Relaxed structures from a DFT study of the gas-phase oxidative addition Mo(CH2CHCHCH2)2 + CH4 → MoH(CH2CHCHCH2)2(CH3)

They can include metastable forms and fragments. Learned potentials proposed many of the starting structures.

A free molecule (9 C, 16 H and 1 Mo atoms, singlet), relaxed in ωB97X-D3(BJ):
26
pbc="F F F"
Mo 0.075 -0.091 -0.04
C 0.108 -2.281 -0.187
H 0.995 -2.871 0.054
H -0.299 -2.486 -1.188
C -0.791 -1.976 0.88
H -0.569 -2.272 1.907
C -1.859 -1.086 0.658
H -2.4 -0.718 1.533
C -2.049 -0.452 -0.599
H -1.921 -1.026 -1.527
H -2.8 0.339 -0.663
C 2.023 -0.348 -1.019
H 2.742 -1.107 -0.704
H 1.779 -0.39 -2.09
C 2.078 0.922 -0.367
H 2.773 1.105 0.455
C 1.077 1.878 -0.619
H 1.033 2.75 0.038
C -0.016 1.6 -1.484
H 0.155 1.068 -2.43
H -0.837 2.32 -1.519
C -0.464 1.179 1.671
H -1.281 1.829 1.302
H -0.84 0.628 2.545
H 0.348 1.829 2.027
H 0.941 -0.343 1.367
